- the gas-phase dissociation SnHI2⁻ → SnI2⁻ + H: ωB97M-V//ωB97X-D3(BJ) (remark: not checked against measurements) 0 K dissociation energy 2.66 eV
- the aqueous oxidation of the Si-Ge bond of Si(OSiH3)3-GeH3 (a cluster model of SiGe under its native oxide) by HO2⁻, 3 further explicit waters, etchant at 1 mol/L, multistep oxidation: LC-ωPBE-D3(BJ)/SMD//B3LYP-D4 (remark: this method missed its lab check) free energy of the pre-reaction complex with respect to the isolated reactants at 25 °C 23.0 kJ mol⁻¹, relative Gibbs energy of the intermediate adduct (25 °C, separated reactants taken as zero) -0.8 kJ mol⁻¹, Gibbs energy at 25 °C of the 2nd TS (forming bond Ge–O, breaking bonds Si–Ge and O–O, one hydrogen transfer) minus that of the separated reactants 60.5 kJ mol⁻¹, ΔG_PC relative to isolated reactants (T = 25 °C) -468.5 kJ mol⁻¹